Calculated properties

With rev-vdW-DF2, we obtain for niobium tungsten selenide (NbW$_{3}$Se$_{8}$) [#25] a lattice constant a of 3.341 Å, a lattice constant b of 12.94 Å, a lattice constant c of 5.786 Å, a density of 8.469 g/cm³ and a mean distance to the nearest neighbour of 2.553 Å.
With DFT-PBEsol, we obtain for LaYAl2O6 [R32] a lattice constant a of 5.309 Å, a lattice constant c of 12.85 Å, a density of 5.998 g/cm³, a mean distance to the nearest neighbour of 1.983 Å, a shortest distance from Al to its first shell of neighbours of 1.887 Å and a longest distance from Al to its first shell of neighbours of 1.909 Å.